Computed values

| Compound | Space group | Case | Functional | Result |
|---|---|---|---|---|
| MnFe3N | P4/mmm | - | DFT-PBEsol | net magnetization 1.67 μB/atom |
| AlCNbTi | P-6m2, no. 187 | -0.5% biaxial strain in the (0001) plane | DFT-PBEsol | lattice constant a 3.035 Å; c 13.84 Å; ρ_calc 5.408 g/cc; mean nearest-neighbor separation 2.299 Å; shortest center-to-vertex distance in the Nb coordination polyhedron 2.171 Å; maximum first-shell Nb–neighbour separation r_max 2.171 Å |